Crystal  Case  Theory  Remark  Passivation reaction energy (negative if exothermic) exchanging atoms with N2 molecules (Fermi level at mid-gap of amorphous InGaZnO4) [eV]  Passivation reaction energy (negative if exothermic) from NH3, releasing 3/2 H2 (Fermi level at mid-gap of amorphous InGaZnO4) [eV]
oxygen-vacancy–nitrogen complex near the interface of an amorphous SiO<sub>2</sub> film on amorphous InGaZnO<sub>4</sub>  d<sub>int</sub> = 2.2 Å (in a-InGaZnO<sub>4</sub>, from interface #1)  hybrid DFT (HSE06)  one site in one model; a lower structure may be missing; the passivant doesn't stay bonded at the defect; includes a wider rearrangement of the stack; an unsure charge correction; not checked against measurements  1.19  2.30